- YFe4Ge2(100) surface (P42/mnm), 3.6 Å film: GGA-PBEsol magnetic moment 0.95 μB/atom
- Fe2Sb3(10-11) surface (R-3c), 10.4 Å film: r²SCAN magnetic moment 0.79 μB/atom
- Co2NiCu3(11-20) surface (P3m1), 7.4 Å film: SCAN+rVV10 magnetic moment 0.71 μB/atom
- FeRh4Si2 (R-3m): vdW-DF-C09 magnetic moment 0.57 μB/atom
- Cr2CoC(100) surface (Pnma), 7.7 Å film: r²SCAN (remark: doubtful) magnetic moment 0.20 μB/atom
- V2TiMoO8 (Cmm2): GGA-PBEsol magnetic moment 0.27 μB/atom
- full-Heusler MnCo2Ge: GGA-PBEsol magnetic moment 1.25 μB/atom; vs experimental value: saturation moment per atom 1.33 μB (bulk)
- Ba2SrFeO6(100) surface (I4/m), 8.8 Å film: GGA-PBEsol magnetic moment 0.39 μB/atom
- FePt3Ga(100) surface (C2/c), 8.7 Å film: HISS magnetic moment 0.78 μB/atom
- Na3CrSiCO7 (P21/m): PBEsol+U magnetic moment 0.23 μB/atom
- CrPd8 (I4/mmm), (100) surface, 8.2 Å film: HSE (remark: not the ground state) magnetic moment 0.17 μB/atom
- HfMn2P2(100) surface (I4/mmm), 7.6 Å film: r²SCAN+rVV10 (remark: doubtful: the run may have ended in a false, metastable or unconverged electronic or spin state) magnetic moment 1.10 μB/atom
- Eu2H3Br (P-3m1): PBEsol+SOC magnetic moment 2.32 μB/atom
- Mn3Ir (Pm-3m), (111) surface, 6.2 Å film: r²SCAN (remark: doubtful) magnetic moment 3.32 μB/atom
- RbVOI4 (C2/m): SCAN+rVV10 magnetic moment 0.16 μB/atom
- FePbO3 (R-3): rev-vdW-DF2 magnetic moment 0.40 μB/atom
- Fe3Pt2, (001)-oriented film, about 9 Å thick ({100} on the underlying cubic axes), with Ru for the outermost Fe: MVS magnetic moment 1.63 μB/atom
- CoRe2O8 (P-3m1), freestanding sheet, 2 layers: rev-vdW-DF2 magnetic moment 0.27 μB/atom
- Li2UTe3 (C2/m): GGA-PBEsol magnetic moment 0.33 μB/atom
- TiBiSe2(11-20) surface (P-6m2), 7.0 Å film: BEEF-vdW magnetic moment 0.00 μB/atom
- Ir2Co(001) surface (C2/m), 12.0 Å film: r²SCAN+rVV10 magnetic moment 0.79 μB/atom
- Mn3FeB3C (Pm): r²SCAN magnetic moment 1.20 μB/atom
- TaV3Te8 (R-3m), freestanding sheet, 2 layers: TM magnetic moment 0.36 μB/atom
- K2MnCl4Br2(101) surface (I4/mmm), 11.3 Å film: GGA-PBEsol magnetic moment 0.33 μB/atom
- Fe5Co3(100) surface (I4/mmm), 4.0 Å film: HSE magnetic moment 2.63 μB/atom
- ZnMoF6(11-20) surface (R-3), 7.8 Å film: HSE12s magnetic moment 0.25 μB/atom
- Lu4Sc2IrO12 (P1): optB88-vdW magnetic moment 0.16 μB/atom
- Rb4NiO4(010) surface (C2/m), 6.3 Å film: r²SCAN magnetic moment 0.22 μB/atom
- FeSnPb2O6 (R3): DFT-LDA (remark: doubtful: it relaxed to a cell whose proportions differ from the given one's by over 8%) magnetic moment 0.20 μB/atom
- Co5Si (P4/mmm), (110) surface, 7.3 Å film: HISS (remark: doubtful: the cells may be in different spin or electronic states, so their differences needn't come from the stated change) magnetic moment 1.48 μB/atom
- Rb2ReCl6 (Fm-3m): HSEsol (remark: not the ground state) magnetic moment 0.33 μB/atom
- Ca3Mg3Ni4O12 (Cmmm): HSE magnetic moment 0.18 μB/atom